DFT results

Compound  Space group  System  Theory  Remark  Result
cubic TaGe  P213, cubic  -  AM05  -  average DOS within approximately ±0.2 eV of the Fermi level 0.318 states/eV per atom
orthorhombic CrGa  Cmcm, orthorhombic  -  r2SCAN+SOC  -  average DOS within approximately ±0.2 eV of the Fermi level 0.843 states/eV per atom; largest on-site spin moment 1.187 μB; largest magnitude of the atomic orbital moment μL 0.006 μB
Ti2NSb  R3m  -  DFT-r2SCAN  -  average DOS within approximately ±0.2 eV of the Fermi level 0.488 states/eV per atom; mean magnitude of the group velocity on the Fermi surface 4.594 10⁵ m/s; ħω_p (directional average) 4.672 eV; ħω_p,ab 4.902 eV; Drude ħω_p (c-axis component) 4.176 eV; direction-averaged resistivity scaling figure of merit (ρ0λ) 12.16 10⁻¹⁶ Ω m²
tetragonal Ag3TiAl4  P4/mmm, tetragonal  -  DFT-r2SCAN  -  average DOS within approximately ±0.2 eV of the Fermi level 0.396 states/eV per atom
trigonal SnPbGe2Te6  P312, trigonal  -  HSE12s+SOC  -  average DOS within approximately ±0.2 eV of the Fermi level 0.237 states/eV per atom
Pd2B  Pnnm  +2% uniaxial strain along [001]  DFT-HSE06  -  average DOS within approximately ±0.2 eV of the Fermi level 0.216 states/eV per atom; elastic strain energy 2.461 meV/atom; σ_uniaxial (tensile > 0) 2.996 GPa
trigonal HfMoS3Te  P3m1, trigonal  +0.8% biaxial strain in the (0001) plane  optPBE-vdW  -  average DOS within approximately ±0.2 eV of the Fermi level 0.345 states/eV per atom; elastic strain energy 1.547 meV/atom; average in-plane stress (σxx + σyy)/2 (tensile > 0) 1.475 GPa
orthorhombic Ti2ZnGa5  Cmmm, orthorhombic  -  DFT-HSE06  -  average DOS within approximately ±0.2 eV of the Fermi level 0.397 states/eV per atom
ScWV4  F-43m  -  HSE12  doubtful: the average over energy may be far from the value at the Fermi level itself, and can even change the other way  average DOS within approximately ±0.2 eV of the Fermi level 1.310 states/eV per atom
rhombohedral SrAgZnGa  R3m, rhombohedral  -  DFT-r2SCAN  -  average DOS within approximately ±0.2 eV of the Fermi level 0.449 states/eV per atom; mean magnitude of the group velocity on the Fermi surface 6.098 10⁵ m/s; ħω_p (directional average) 4.974 eV; ħω_p,ab 5.734 eV; direction-averaged resistivity scaling figure of merit (ρ0λ) 15.67 10⁻¹⁶ Ω m²; resistivity–mean free path product in the basal plane 12.15 10⁻¹⁶ Ω m²
SrLaAg2Ga2  P-3m1  -  r2SCAN+SOC  -  average DOS within approximately ±0.2 eV of the Fermi level 0.887 states/eV per atom
trigonal Sn3Pb3Si2  P3m1, trigonal  -  r2SCAN+SOC  -  average DOS within approximately ±0.2 eV of the Fermi level 0.197 states/eV per atom
tetragonal HfGeAs  P4/nmm, tetragonal  -  DFT-r2SCAN  -  average DOS within approximately ±0.2 eV of the Fermi level 0.320 states/eV per atom; ħω_p (directional average) 5.294 eV; ħω_p,ab 6.201 eV; Drude ħω_p (c-axis component) 2.678 eV; direction-averaged resistivity scaling figure of merit (ρ0λ) 14.83 10⁻¹⁶ Ω m²; resistivity–mean free path product in the basal plane 11.05 10⁻¹⁶ Ω m²
MgIrGa  I4mm  +2% biaxial strain in the (001) plane, other dimensions held  vdW-DF3-opt2  -  average DOS within approximately ±0.2 eV of the Fermi level 0.497 states/eV per atom; mean magnitude of the group velocity on the Fermi surface 3.564 10⁵ m/s; elastic strain energy 9.846 meV/atom; average in-plane stress (σxx + σyy)/2 (tensile > 0) 5.399 GPa
trigonal BaSi2  P-3m1  +1.5% biaxial strain in the (10-10) plane  SOGGA  -  average DOS within approximately ±0.2 eV of the Fermi level 0.389 states/eV per atom; mean magnitude of the group velocity on the Fermi surface 5.914 10⁵ m/s; elastic strain energy 3.845 meV/atom; average in-plane stress (σxx + σyy)/2 (tensile > 0) 1.530 GPa
orthorhombic Ta2NbWRu2  Cmmm, orthorhombic  -3% uniaxial strain along [001]  DFT-HSE06  -  average DOS within approximately ±0.2 eV of the Fermi level 0.409 states/eV per atom; elastic strain energy 18.71 meV/atom; σ_uniaxial (tensile > 0) -12.55 GPa